DFT results

According to rev-vdW-DF2, Al(C2H5)2Cl adsorbed on Al-terminated NiAl(100) (remark: some starts fell apart, so it may be short-lived) has a nearest-neighbor distance from adsorbate Al to surface Al of 2.51 Å, a minimum bond length from adsorbed-species carbon to surface aluminum of 2.14 Å, a minimum bond length from adsorbed-species chlorine to surface aluminum of 2.36 Å, a maximum Al-C bond length within the adsorbate of 2.30 Å, an adsorbate C–C bond length of 1.54 Å and an internal Al-Cl bond length of the adsorbate of 2.40 Å.